Relaxed structures from a DFT study of an adlayer of MeCp on Si-terminated HfSi(210) (axes b < c < a)

They can include metastable forms and reference structures, such as a clean host or a free molecule. Learned potentials proposed many of the starting structures, and made any amorphous part.

A slab (C24H28Hf48Si48), relaxed in rev-vdW-DF2 with the first 40 atoms held:
148
Lattice="14.6273 0 0 -0.3528 14.6231 0 0 0 25" pbc="T T F"
Si 0.354 1.42 6
Si 6.852 2.216 6
Si 11.236 5.076 6
Si 3.107 5.872 6
Si 7.491 8.732 6
Si 13.99 9.527 6
Si 3.746 12.387 6
Si 10.244 13.183 6
Hf 12.425 0.544 6.156
Hf 2.293 3.295 6.156
Hf 8.68 4.2 6.156
Hf 13.176 6.951 6.156
Hf 4.935 7.856 6.156
Hf 9.431 10.607 6.156
Hf 1.19 11.512 6.156
Hf 5.686 14.262 6.156
Hf 9.094 0.878 6.669
Hf 13.59 3.629 6.669
Hf 5.349 4.534 6.669
Hf 9.845 7.285 6.669
Hf 1.604 8.19 6.669
Hf 6.1 10.94 6.669
Hf 12.486 11.846 6.669
Hf 2.355 14.596 6.669
Si 4.535 1.957 6.825
Si 11.034 2.753 6.825
Si 0.79 5.613 6.825
Si 7.289 6.409 6.825
Si 11.673 9.269 6.825
Si 3.543 10.065 6.825
Si 7.928 12.925 6.825
Si -0.201 13.721 6.825
Si 4.901 0.217 8.543
Si 9.285 3.077 8.543
Si 1.156 3.873 8.543
Si 5.54 6.732 8.543
Si 12.038 7.528 8.543
Si 1.795 10.388 8.543
Si 8.293 11.184 8.543
Si 12.677 14.044 8.543
Hf 0.355 1.293 8.737
Hf 2.98 5.87 8.737
Hf 7.492 8.605 8.737
Hf 10.118 13.181 8.737
Hf 6.743 2.192 8.772
Hf 11.215 4.966 8.772
Hf 13.88 9.503 8.772
Hf 3.724 12.277 8.772
Hf 11.676 1.623 9.217
Hf 3.39 2.573 9.217
Hf 7.921 5.283 9.211
Hf 14.276 6.218 9.211
Hf 4.186 8.934 9.217
Hf 10.527 9.884 9.217
Hf 0.431 12.594 9.211
Hf 6.786 13.53 9.211
Si 13.503 3.6 9.331
Si 5.323 4.446 9.331
Si 6.013 10.912 9.331
Si 12.46 11.758 9.331
Si 9.106 0.772 9.483
Si 9.738 7.294 9.483
Si 1.616 8.083 9.483
Si 2.248 14.606 9.483
Hf 4.85 0.241 11.185
Hf 9.311 3.026 11.185
Hf 1.07 3.921 11.171
Hf 5.59 6.648 11.171
Hf 11.987 7.553 11.185
Hf 1.821 10.338 11.185
Hf 8.207 11.233 11.171
Hf 12.728 13.959 11.171
Si 13.857 1.931 11.294
Si 3.645 4.76 11.294
Si 6.367 9.242 11.294
Si 10.782 12.072 11.294
Si 7.436 1.091 11.393
Si 10.098 5.633 11.393
Si -0.054 8.403 11.393
Si 2.608 12.944 11.393
Hf 6.001 3.324 11.589
Hf 12.365 4.251 11.589
Hf 13.138 10.636 11.589
Hf 4.875 11.563 11.589
Si 11.555 1.689 11.953
Si 3.458 2.452 11.953
Si 7.777 5.229 11.959
Si 14.226 6.073 11.959
Si 4.065 9 11.953
Si 10.595 9.764 11.953
Si 0.287 12.54 11.959
Si 6.736 13.384 11.959
Hf 1.437 0.619 12.236
Hf 2.28 6.935 12.236
Hf 8.574 7.931 12.236
Hf 9.418 14.247 12.236
C 0.158 0.271 14.34
H 14.487 2.491 14.292
H 1.599 4.626 14.291
H 4.191 5.405 14.292
C 1.964 5.649 14.341
H 6.282 7.192 14.291
C 7.296 7.583 14.34
H 6.997 9.803 14.292
H 8.736 11.938 14.291
H 11.328 12.716 14.292
C 9.101 12.961 14.34
H 13.42 14.504 14.291
H 4.591 0.686 14.425
C 0.535 1.641 14.358
H 9.76 2.779 14.424
C 3.325 6.059 14.358
H 11.728 7.997 14.425
C 7.673 8.953 14.358
H 2.269 10.091 14.424
C 10.462 13.371 14.358
C 10.837 0.16 14.507
C 1.946 1.699 14.507
H 8.061 2.246 14.501
H 11.238 6.286 14.502
C 1.158 6.817 14.478
C 8.483 6.806 14.478
C 3.347 7.472 14.507
C 9.084 9.01 14.507
H 0.571 9.558 14.502
H 3.747 13.598 14.502
C 0.993 14.117 14.478
C 8.295 14.128 14.478
C 2.46 0.373 14.581
C 9.5 0.641 14.581
H 11.725 0.779 14.606
H 2.543 2.601 14.606
H 8.533 5.723 14.566
H 0.075 6.84 14.566
C 9.597 7.685 14.581
C 2.01 7.952 14.581
H 4.235 8.091 14.606
H 9.681 9.913 14.606
H 1.043 13.035 14.566
H 7.212 14.152 14.566
C 9.075 2.044 14.879
C 11.01 7.294 14.879
C 1.584 9.356 14.879
C 3.52 14.606 14.88
H 9.073 2.223 15.968
H 11.189 7.296 15.968
H 1.583 9.535 15.968
H 3.699 14.608 15.968

A slab (C24H28Hf48Si48), relaxed in rev-vdW-DF2 with the first 40 atoms held:
148
Lattice="14.6273 0 0 -0.3528 14.6231 0 0 0 25" pbc="T T F"
Si 0.354 1.42 6
Si 6.852 2.216 6
Si 11.236 5.076 6
Si 3.107 5.872 6
Si 7.491 8.732 6
Si 13.99 9.527 6
Si 3.746 12.387 6
Si 10.244 13.183 6
Hf 12.425 0.544 6.156
Hf 2.293 3.295 6.156
Hf 8.68 4.2 6.156
Hf 13.176 6.951 6.156
Hf 4.935 7.856 6.156
Hf 9.431 10.607 6.156
Hf 1.19 11.512 6.156
Hf 5.686 14.262 6.156
Hf 9.094 0.878 6.669
Hf 13.59 3.629 6.669
Hf 5.349 4.534 6.669
Hf 9.845 7.285 6.669
Hf 1.604 8.19 6.669
Hf 6.1 10.94 6.669
Hf 12.486 11.846 6.669
Hf 2.355 14.596 6.669
Si 4.535 1.957 6.825
Si 11.034 2.753 6.825
Si 0.79 5.613 6.825
Si 7.289 6.409 6.825
Si 11.673 9.269 6.825
Si 3.543 10.065 6.825
Si 7.928 12.925 6.825
Si -0.201 13.721 6.825
Si 4.901 0.217 8.543
Si 9.285 3.077 8.543
Si 1.156 3.873 8.543
Si 5.54 6.732 8.543
Si 12.038 7.528 8.543
Si 1.795 10.388 8.543
Si 8.293 11.184 8.543
Si 12.677 14.044 8.543
Hf 0.353 1.293 8.742
Hf 2.981 5.87 8.735
Hf 7.492 8.605 8.738
Hf 10.117 13.181 8.736
Hf 6.742 2.192 8.773
Hf 11.216 4.966 8.773
Hf 13.88 9.503 8.772
Hf 3.724 12.278 8.77
Hf 11.678 1.621 9.215
Hf 3.39 2.573 9.217
Hf 7.921 5.283 9.213
Hf 14.276 6.218 9.211
Hf 4.186 8.935 9.214
Hf 10.526 9.883 9.217
Hf 0.428 12.593 9.209
Hf 6.785 13.53 9.213
Si 13.504 3.6 9.333
Si 5.323 4.446 9.331
Si 6.012 10.913 9.33
Si 12.459 11.756 9.329
Si 9.105 0.772 9.484
Si 9.739 7.293 9.485
Si 1.616 8.084 9.482
Si 2.246 14.606 9.484
Hf 4.844 0.245 11.184
Hf 9.309 3.027 11.185
Hf 1.074 3.916 11.173
Hf 5.59 6.649 11.172
Hf 11.989 7.55 11.185
Hf 1.818 10.339 11.182
Hf 8.205 11.234 11.172
Hf 12.725 13.956 11.171
Si 13.866 1.922 11.318
Si 3.646 4.759 11.288
Si 6.366 9.245 11.295
Si 10.782 12.066 11.288
Si 7.435 1.092 11.396
Si 10.099 5.631 11.397
Si -0.052 8.402 11.394
Si 2.604 12.944 11.381
Hf 6 3.325 11.592
Hf 12.369 4.25 11.591
Hf 13.137 10.634 11.587
Hf 4.873 11.567 11.588
Si 11.548 1.682 11.936
Si 4.063 9.008 11.945
Si 3.454 2.458 11.96
Si 7.777 5.229 11.961
Si 14.236 6.073 11.96
Si 10.595 9.761 11.952
Si 0.282 12.543 11.957
Si 6.731 13.389 11.963
Hf 2.293 6.94 12.232
Hf 8.572 7.932 12.237
Hf 9.419 14.238 12.232
Hf 1.44 0.606 12.272
H 13.208 2.374 14.31
H 1.796 4.598 14.277
H 4.322 5.54 14.271
C 2.086 5.642 14.332
C 3.417 6.14 14.339
H 6.28 7.187 14.294
C 7.292 7.581 14.341
H 6.979 9.799 14.289
H 8.63 11.956 14.287
H 11.262 12.59 14.267
C 9.053 12.956 14.335
C 10.433 13.29 14.344
H 11.723 8.014 14.423
C 7.66 8.953 14.356
H 2.093 10.09 14.397
C 0.285 0.104 14.461
C 10.889 0.075 14.496
H 3.636 0.173 14.518
C 2.569 0.377 14.493
C 0.546 1.501 14.545
C 1.958 1.66 14.548
H 8.239 2.319 14.501
H 9.967 2.751 14.46
H 14.507 3.564 14.49
H 11.236 6.303 14.516
C 1.206 6.753 14.485
C 8.483 6.812 14.48
C 3.349 7.549 14.497
C 9.071 9.02 14.506
H 0.438 9.445 14.532
H 1.312 12.955 14.473
C 1.178 14.033 14.454
C 8.313 14.167 14.478
H 13.576 14.262 14.476
C 9.58 0.63 14.58
H 11.813 0.638 14.589
H 8.541 5.729 14.569
H 0.125 6.706 14.584
C 9.592 7.698 14.583
C 1.984 7.941 14.583
H 4.195 8.224 14.593
H 9.661 9.927 14.603
H 7.233 14.251 14.569
H 2.488 2.602 14.651
C 14.164 2.572 14.82
C 9.233 2.052 14.893
C 11.007 7.314 14.884
C 1.473 9.316 14.88
H 13.965 2.628 15.904
H 9.22 2.215 15.984
H 11.186 7.327 15.973
H 1.493 9.509 15.966

A slab (C24H28Hf48Si48), relaxed in rev-vdW-DF2 with the first 40 atoms held:
148
Lattice="14.6273 0 0 -0.3528 14.6231 0 0 0 25" pbc="T T F"
Si 0.354 1.42 6
Si 6.852 2.216 6
Si 11.236 5.076 6
Si 3.107 5.872 6
Si 7.491 8.732 6
Si 13.99 9.527 6
Si 3.746 12.387 6
Si 10.244 13.183 6
Hf 12.425 0.544 6.156
Hf 2.293 3.295 6.156
Hf 8.68 4.2 6.156
Hf 13.176 6.951 6.156
Hf 4.935 7.856 6.156
Hf 9.431 10.607 6.156
Hf 1.19 11.512 6.156
Hf 5.686 14.262 6.156
Hf 9.094 0.878 6.669
Hf 13.59 3.629 6.669
Hf 5.349 4.534 6.669
Hf 9.845 7.285 6.669
Hf 1.604 8.19 6.669
Hf 6.1 10.94 6.669
Hf 12.486 11.846 6.669
Hf 2.355 14.596 6.669
Si 4.535 1.957 6.825
Si 11.034 2.753 6.825
Si 0.79 5.613 6.825
Si 7.289 6.409 6.825
Si 11.673 9.269 6.825
Si 3.543 10.065 6.825
Si 7.928 12.925 6.825
Si -0.201 13.721 6.825
Si 4.901 0.217 8.543
Si 9.285 3.077 8.543
Si 1.156 3.873 8.543
Si 5.54 6.732 8.543
Si 12.038 7.528 8.543
Si 1.795 10.388 8.543
Si 8.293 11.184 8.543
Si 12.677 14.044 8.543
Hf 0.355 1.293 8.737
Hf 2.98 5.87 8.737
Hf 7.492 8.605 8.737
Hf 10.118 13.181 8.737
Hf 6.743 2.192 8.772
Hf 11.215 4.966 8.772
Hf 13.88 9.503 8.772
Hf 3.725 12.277 8.772
Hf 11.677 1.623 9.217
Hf 3.389 2.573 9.217
Hf 7.921 5.282 9.211
Hf 14.276 6.218 9.211
Hf 4.186 8.934 9.217
Hf 10.527 9.884 9.217
Hf 0.431 12.594 9.211
Hf 6.786 13.53 9.211
Si 13.503 3.6 9.33
Si 5.323 4.446 9.33
Si 6.013 10.912 9.331
Si 12.46 11.758 9.33
Si 9.106 0.772 9.483
Si 9.738 7.294 9.483
Si 1.616 8.083 9.483
Si 2.248 14.606 9.483
Hf 4.849 0.243 11.185
Hf 9.312 3.025 11.185
Hf 1.07 3.923 11.171
Hf 5.592 6.648 11.171
Hf 11.986 7.554 11.185
Hf 1.822 10.337 11.185
Hf 8.207 11.235 11.171
Hf 12.73 13.96 11.171
Si 13.859 1.931 11.295
Si 3.645 4.762 11.295
Si 6.369 9.242 11.295
Si 10.782 12.073 11.295
Si 7.436 1.092 11.393
Si 10.098 5.632 11.393
Si -0.054 8.403 11.393
Si 2.608 12.943 11.393
Hf 6 3.325 11.589
Hf 12.365 4.251 11.589
Hf 13.137 10.636 11.589
Hf 4.875 11.562 11.589
Si 11.557 1.687 11.953
Si 3.457 2.455 11.953
Si 7.778 5.227 11.958
Si 14.225 6.074 11.958
Si 4.067 8.998 11.953
Si 10.594 9.766 11.953
Si 0.288 12.539 11.958
Si 6.735 13.385 11.958
Hf 1.439 0.618 12.236
Hf 2.279 6.937 12.236
Hf 8.576 7.929 12.236
Hf 9.416 14.249 12.236
C 0.18 0.221 14.345
H 14.422 2.427 14.296
H 1.506 4.662 14.298
H 4.127 5.336 14.296
C 1.913 5.669 14.345
H 6.321 7.098 14.299
C 7.318 7.531 14.345
H 6.929 9.736 14.297
H 8.639 11.975 14.3
H 11.262 12.645 14.297
C 9.047 12.981 14.346
H 13.458 14.413 14.299
H 4.594 0.812 14.433
C 0.503 1.604 14.362
H 9.894 2.784 14.435
C 3.288 6.025 14.362
H 11.73 8.127 14.436
C 7.639 8.914 14.362
H 2.399 10.095 14.435
C 10.423 13.335 14.363
C 10.858 0.122 14.506
C 1.912 1.717 14.505
H 8.173 2.325 14.487
H 11.311 6.396 14.487
C 8.536 6.801 14.476
C 1.153 6.868 14.476
C 3.367 7.435 14.506
C 9.047 9.029 14.506
H 0.679 9.633 14.486
H 3.819 13.704 14.487
C 1.045 14.114 14.476
C 8.29 14.182 14.476
C 2.477 0.412 14.577
C 9.541 0.659 14.577
H 11.771 0.704 14.602
H 2.473 2.643 14.601
H 8.63 5.721 14.559
H 0.071 6.936 14.559
C 9.614 7.725 14.578
C 2.049 7.969 14.577
H 4.279 8.018 14.602
H 9.607 9.955 14.602
H 1.138 13.033 14.559
H 7.208 14.252 14.559
C 3.904 0.075 14.876
C 9.172 2.077 14.877
C 11.041 7.389 14.878
C 1.678 9.388 14.877
H 4.078 0.07 15.966
H 9.162 2.251 15.967
H 11.214 7.383 15.967
H 1.667 9.561 15.966

A slab (C30H35Hf48Si48), relaxed in rev-vdW-DF2 with the first 40 atoms held:
161
Lattice="14.6273 0 0 -0.3528 14.6231 0 0 0 25" pbc="T T F"
Si 0.354 1.42 6
Si 6.852 2.216 6
Si 11.236 5.076 6
Si 3.107 5.872 6
Si 7.491 8.732 6
Si 13.99 9.527 6
Si 3.746 12.387 6
Si 10.244 13.183 6
Hf 12.425 0.544 6.156
Hf 2.293 3.295 6.156
Hf 8.68 4.2 6.156
Hf 13.176 6.951 6.156
Hf 4.935 7.856 6.156
Hf 9.431 10.607 6.156
Hf 1.19 11.512 6.156
Hf 5.686 14.262 6.156
Hf 9.094 0.878 6.669
Hf 13.59 3.629 6.669
Hf 5.349 4.534 6.669
Hf 9.845 7.285 6.669
Hf 1.604 8.19 6.669
Hf 6.1 10.94 6.669
Hf 12.486 11.846 6.669
Hf 2.355 14.596 6.669
Si 4.535 1.957 6.825
Si 11.034 2.753 6.825
Si 0.79 5.613 6.825
Si 7.289 6.409 6.825
Si 11.673 9.269 6.825
Si 3.543 10.065 6.825
Si 7.928 12.925 6.825
Si -0.201 13.721 6.825
Si 4.901 0.217 8.543
Si 9.285 3.077 8.543
Si 1.156 3.873 8.543
Si 5.54 6.732 8.543
Si 12.038 7.528 8.543
Si 1.795 10.388 8.543
Si 8.293 11.184 8.543
Si 12.677 14.044 8.543
Hf 0.356 1.292 8.736
Hf 2.984 5.866 8.732
Hf 10.122 13.178 8.727
Hf 6.744 2.195 8.763
Hf 11.21 4.97 8.762
Hf 7.468 8.632 8.775
Hf 13.886 9.502 8.774
Hf 3.718 12.282 8.777
Hf 11.675 1.623 9.196
Hf 3.391 2.572 9.228
Hf 7.92 5.281 9.211
Hf 14.275 6.222 9.196
Hf 4.198 8.937 9.175
Hf 10.528 9.885 9.206
Hf 0.439 12.598 9.215
Hf 6.79 13.544 9.19
Si 13.498 3.606 9.323
Si 5.324 4.441 9.332
Si 12.469 11.752 9.325
Si 9.109 0.775 9.469
Si 9.727 7.301 9.478
Si 1.616 8.079 9.477
Si 5.994 10.95 9.491
Si 2.252 14.613 9.502
Hf 4.861 0.256 11.189
Hf 9.296 3.032 11.174
Hf 1.067 3.906 11.164
Hf 5.58 6.655 11.164
Hf 11.983 7.55 11.175
Hf 1.827 10.327 11.177
Hf 8.234 11.214 11.197
Si 10.809 12.044 11.24
Hf 12.724 13.954 11.166
Si 13.829 1.937 11.251
Si 3.644 4.747 11.289
Si 7.446 1.087 11.39
Si 10.088 5.63 11.367
Si -0.047 8.394 11.396
Si 6.37 9.264 11.391
Si 2.617 12.947 11.376
Hf 5.993 3.313 11.59
Hf 12.35 4.25 11.573
Hf 13.156 10.632 11.586
Si 11.525 1.697 11.905
Si 14.217 6.069 11.936
Si 4.043 8.879 11.851
Si 10.604 9.758 11.948
Si 6.753 13.39 11.87
Si 3.442 2.432 11.977
Si 7.762 5.229 11.963
Si 0.302 12.546 11.972
Hf 9.46 14.224 12.159
Hf 1.343 0.646 12.273
Hf 2.238 6.877 12.281
Hf 8.611 7.894 12.274
Hf 4.813 11.563 12.302
H 13.012 2.767 14.137
H 2.2 4.37 14.149
H 9.21 11.76 14.119
H 2.814 10.177 14.245
C 9.408 12.828 14.196
H 11.645 12.907 14.151
C 10.696 13.434 14.227
H 13.493 0.012 14.288
H 5.575 0.299 14.297
C 14.512 0.381 14.346
H 14.415 3.853 14.271
C 2.247 5.441 14.297
H 4.451 5.842 14.276
H 11.837 7.215 14.348
H 0.807 9.63 14.333
C 10.865 0.202 14.443
C 0.268 1.751 14.435
H 11.018 5.637 14.435
C 3.434 6.221 14.356
H 6.335 7.503 14.404
C 7.406 7.689 14.429
H 7.573 9.927 14.435
C 3.656 10.847 14.362
C 3.568 12.254 14.433
H 2.646 12.81 14.36
H 7.382 13.728 14.45
C 8.449 13.862 14.388
C 9.476 0.482 14.537
H 7.835 1.885 14.493
H 9.446 2.638 14.453
C 1.148 6.313 14.512
C 8.42 6.692 14.506
C 9.451 8.729 14.549
C 8.054 8.957 14.456
C 5.021 10.49 14.521
C 0.692 14.196 14.494
C 2.162 0.443 14.602
H 11.649 0.941 14.576
C 1.68 1.773 14.564
C 13.981 2.915 14.643
H 8.257 5.62 14.578
H 0.103 6.028 14.596
C 9.69 7.33 14.579
C 3.05 7.567 14.595
H 5.432 9.488 14.55
H 10.217 9.494 14.639
H 0.69 13.115 14.584
H 3.199 0.171 14.724
H 2.298 2.65 14.713
C 1.63 7.636 14.69
C 5.759 11.691 14.703
C 4.856 12.791 14.693
C 11.007 6.667 14.825
H 3.734 8.386 14.769
C 8.862 1.804 14.877
H 6.819 11.755 14.933
H 14.345 8.495 15.135
C 0.77 8.807 15.066
C 5.148 14.198 15.13
H 13.78 3.04 15.721
H 6.085 14.247 15.698
H 4.365 14.551 15.815
H 11.218 6.622 15.908
H 8.829 1.944 15.972
H 1.071 9.216 16.044

A slab (C30H35Hf48Si48), relaxed in rev-vdW-DF2 with the first 40 atoms held:
161
Lattice="14.6273 0 0 -0.3528 14.6231 0 0 0 25" pbc="T T F"
Si 0.354 1.42 6
Si 6.852 2.216 6
Si 11.236 5.076 6
Si 3.107 5.872 6
Si 7.491 8.732 6
Si 13.99 9.527 6
Si 3.746 12.387 6
Si 10.244 13.183 6
Hf 12.425 0.544 6.156
Hf 2.293 3.295 6.156
Hf 8.68 4.2 6.156
Hf 13.176 6.951 6.156
Hf 4.935 7.856 6.156
Hf 9.431 10.607 6.156
Hf 1.19 11.512 6.156
Hf 5.686 14.262 6.156
Hf 9.094 0.878 6.669
Hf 13.59 3.629 6.669
Hf 5.349 4.534 6.669
Hf 9.845 7.285 6.669
Hf 1.604 8.19 6.669
Hf 6.1 10.94 6.669
Hf 12.486 11.846 6.669
Hf 2.355 14.596 6.669
Si 4.535 1.957 6.825
Si 11.034 2.753 6.825
Si 0.79 5.613 6.825
Si 7.289 6.409 6.825
Si 11.673 9.269 6.825
Si 3.543 10.065 6.825
Si 7.928 12.925 6.825
Si -0.201 13.721 6.825
Si 4.901 0.217 8.543
Si 9.285 3.077 8.543
Si 1.156 3.873 8.543
Si 5.54 6.732 8.543
Si 12.038 7.528 8.543
Si 1.795 10.388 8.543
Si 8.293 11.184 8.543
Si 12.677 14.044 8.543
Hf 0.355 1.293 8.734
Hf 2.983 5.867 8.733
Hf 10.123 13.177 8.729
Hf 6.744 2.194 8.765
Hf 11.21 4.97 8.762
Hf 7.469 8.63 8.771
Hf 13.885 9.502 8.775
Hf 3.719 12.284 8.77
Hf 11.676 1.623 9.191
Hf 3.392 2.573 9.232
Hf 7.92 5.281 9.212
Hf 14.275 6.222 9.198
Hf 4.197 8.938 9.177
Hf 10.529 9.887 9.211
Hf 0.436 12.599 9.212
Hf 6.789 13.542 9.181
Si 13.499 3.606 9.324
Si 5.323 4.442 9.333
Si 12.467 11.754 9.329
Si 9.111 0.772 9.475
Si 9.727 7.301 9.48
Si 1.614 8.08 9.479
Si 5.994 10.948 9.483
Si 2.252 14.617 9.499
Hf 4.861 0.258 11.196
Hf 9.296 3.032 11.174
Hf 1.068 3.904 11.166
Hf 5.576 6.652 11.164
Hf 11.984 7.549 11.176
Hf 1.818 10.33 11.174
Hf 8.238 11.202 11.192
Hf 12.724 13.956 11.168
Si 13.836 1.933 11.253
Si 3.643 4.744 11.29
Si 10.8 12.051 11.265
Si 2.599 12.959 11.347
Si 7.451 1.084 11.391
Si 10.088 5.63 11.372
Si -0.048 8.395 11.4
Si 6.365 9.257 11.378
Hf 5.992 3.312 11.589
Hf 12.352 4.25 11.575
Hf 13.154 10.633 11.588
Si 11.525 1.694 11.895
Si 14.22 6.071 11.943
Si 4.04 8.886 11.855
Si 6.798 13.377 11.851
Si 3.429 2.433 11.991
Si 7.761 5.229 11.966
Si 10.604 9.756 11.953
Si 0.298 12.551 11.977
Hf 4.802 11.566 12.233
Hf 9.461 14.228 12.226
Hf 1.336 0.646 12.328
Hf 2.247 6.878 12.281
Hf 8.597 7.898 12.273
H 4.667 0.355 13.909
H 13.023 2.856 14.077
H 2.571 12.836 14.121
H 6.374 0.087 14.234
H 13.41 0.098 14.206
H 14.461 3.897 14.207
H 2.288 4.372 14.166
H 11.711 12.983 14.167
C 14.435 0.427 14.327
C 2.309 5.446 14.305
H 4.504 5.894 14.262
C 3.48 6.253 14.346
H 2.822 10.213 14.313
H 9.297 11.805 14.253
C 3.508 12.319 14.267
C 9.481 12.876 14.306
C 10.759 13.501 14.271
C 0.239 1.783 14.431
H 11.736 7.043 14.429
H 6.263 7.676 14.363
C 7.342 7.792 14.408
C 8.069 9.018 14.431
H 0.836 9.634 14.351
H 7.649 10.017 14.4
C 3.641 10.918 14.356
C 4.785 12.925 14.412
C 10.914 0.271 14.464
H 9.491 2.684 14.494
H 10.818 5.519 14.453
C 1.194 6.297 14.522
C 8.287 6.734 14.515
C 9.448 8.7 14.55
C 5.017 10.625 14.537
C 8.516 13.898 14.52
C 5.018 14.4 14.538
C 9.528 0.531 14.607
H 11.685 1.029 14.552
H 7.882 1.936 14.57
C 13.99 2.983 14.594
H 8.053 5.676 14.598
H 0.155 5.993 14.615
C 9.595 7.289 14.599
C 3.07 7.592 14.579
H 10.262 9.414 14.643
C 5.722 11.858 14.57
C 0.57 14.2 14.556
C 2.059 0.404 14.743
C 1.639 1.752 14.653
C 1.65 7.632 14.684
H 3.741 8.427 14.733
H 5.46 9.645 14.671
H 0.53 13.119 14.651
H 7.462 13.747 14.686
H 2.278 2.61 14.83
H 6.785 11.955 14.759
C 8.915 1.856 14.94
C 10.86 6.538 14.868
H 3.052 0.081 15.011
H 14.341 8.47 15.059
C 0.767 8.787 15.054
H 5.212 0.116 15.579
H 13.776 3.142 15.666
H 8.897 2.011 16.032
H 11.032 6.454 15.956
H 1.015 9.164 16.06

A slab (C30H35Hf48Si48), relaxed in rev-vdW-DF2 with the first 40 atoms held:
161
Lattice="14.6273 0 0 -0.3528 14.6231 0 0 0 25" pbc="T T F"
Si 0.354 1.42 6
Si 6.852 2.216 6
Si 11.236 5.076 6
Si 3.107 5.872 6
Si 7.491 8.732 6
Si 13.99 9.527 6
Si 3.746 12.387 6
Si 10.244 13.183 6
Hf 12.425 0.544 6.156
Hf 2.293 3.295 6.156
Hf 8.68 4.2 6.156
Hf 13.176 6.951 6.156
Hf 4.935 7.856 6.156
Hf 9.431 10.607 6.156
Hf 1.19 11.512 6.156
Hf 5.686 14.262 6.156
Hf 9.094 0.878 6.669
Hf 13.59 3.629 6.669
Hf 5.349 4.534 6.669
Hf 9.845 7.285 6.669
Hf 1.604 8.19 6.669
Hf 6.1 10.94 6.669
Hf 12.486 11.846 6.669
Hf 2.355 14.596 6.669
Si 4.535 1.957 6.825
Si 11.034 2.753 6.825
Si 0.79 5.613 6.825
Si 7.289 6.409 6.825
Si 11.673 9.269 6.825
Si 3.543 10.065 6.825
Si 7.928 12.925 6.825
Si -0.201 13.721 6.825
Si 4.901 0.217 8.543
Si 9.285 3.077 8.543
Si 1.156 3.873 8.543
Si 5.54 6.732 8.543
Si 12.038 7.528 8.543
Si 1.795 10.388 8.543
Si 8.293 11.184 8.543
Si 12.677 14.044 8.543
Hf 0.356 1.292 8.736
Hf 2.983 5.866 8.732
Hf 10.122 13.178 8.727
Hf 6.744 2.195 8.763
Hf 11.21 4.97 8.762
Hf 7.468 8.632 8.775
Hf 13.885 9.502 8.774
Hf 3.718 12.282 8.777
Hf 11.676 1.623 9.196
Hf 3.391 2.572 9.228
Hf 7.921 5.281 9.21
Hf 14.275 6.222 9.196
Hf 4.198 8.937 9.175
Hf 10.528 9.885 9.207
Hf 0.439 12.598 9.216
Hf 6.79 13.544 9.19
Si 13.498 3.606 9.323
Si 5.324 4.441 9.332
Si 12.468 11.752 9.325
Si 9.109 0.775 9.469
Si 9.727 7.301 9.478
Si 1.616 8.079 9.477
Si 5.994 10.95 9.491
Si 2.252 14.613 9.503
Hf 4.862 0.256 11.189
Hf 9.296 3.032 11.173
Hf 1.067 3.907 11.164
Hf 5.58 6.655 11.164
Hf 11.983 7.55 11.175
Hf 1.827 10.327 11.177
Hf 8.235 11.214 11.197
Si 10.809 12.044 11.24
Hf 12.724 13.954 11.166
Si 13.83 1.937 11.252
Si 3.644 4.748 11.29
Si 7.447 1.088 11.39
Si 10.088 5.63 11.366
Si -0.047 8.395 11.396
Si 6.37 9.264 11.39
Si 2.618 12.947 11.377
Hf 5.993 3.313 11.59
Hf 12.35 4.251 11.573
Hf 13.156 10.632 11.586
Si 11.526 1.699 11.905
Si 14.217 6.07 11.937
Si 4.043 8.881 11.851
Si 6.756 13.391 11.87
Si 3.443 2.432 11.976
Si 7.762 5.228 11.962
Si 10.603 9.757 11.95
Si 0.302 12.547 11.973
Hf 9.462 14.225 12.159
Hf 1.345 0.647 12.272
Hf 2.239 6.879 12.281
Hf 8.608 7.891 12.274
Hf 4.816 11.565 12.302
H 13.019 2.772 14.137
H 9.225 11.762 14.121
H 11.656 12.916 14.149
H 2.195 4.375 14.154
C 9.419 12.83 14.197
C 10.705 13.44 14.226
H 13.497 0.019 14.292
H 5.578 0.304 14.291
C 14.517 0.386 14.348
H 14.422 3.858 14.267
C 2.244 5.446 14.299
H 4.45 5.842 14.278
H 0.812 9.638 14.326
H 2.822 10.179 14.251
C 10.87 0.208 14.442
C 0.276 1.755 14.434
H 10.952 5.57 14.43
C 3.434 6.223 14.356
H 11.811 7.128 14.377
H 6.317 7.546 14.396
C 7.392 7.707 14.425
H 7.611 9.941 14.434
C 3.664 10.849 14.366
C 3.575 12.257 14.434
H 2.652 12.811 14.363
C 8.457 13.861 14.391
C 9.48 0.484 14.537
H 7.835 1.882 14.494
H 9.444 2.64 14.453
C 1.148 6.321 14.512
C 8.38 6.687 14.507
C 8.069 8.96 14.454
C 5.03 10.495 14.523
H 7.391 13.724 14.454
C 0.696 14.2 14.495
C 2.167 0.445 14.601
H 11.652 0.95 14.573
C 1.687 1.776 14.562
C 13.989 2.92 14.641
H 8.191 5.619 14.58
H 0.102 6.039 14.597
C 9.664 7.294 14.583
C 3.053 7.571 14.594
C 9.46 8.698 14.551
H 10.245 9.444 14.643
H 5.443 9.494 14.553
H 0.693 13.118 14.586
H 3.204 0.172 14.721
H 2.307 2.652 14.709
C 1.634 7.643 14.688
C 5.766 11.697 14.702
C 4.862 12.796 14.691
C 10.962 6.594 14.835
H 3.74 8.388 14.766
C 8.863 1.804 14.878
H 6.826 11.761 14.93
H 14.351 8.507 15.134
C 0.777 8.817 15.062
C 5.153 14.204 15.126
H 13.79 3.048 15.72
H 6.092 14.255 15.691
H 4.371 14.557 15.813
H 11.157 6.527 15.92
H 8.829 1.944 15.972
H 1.079 9.229 16.038
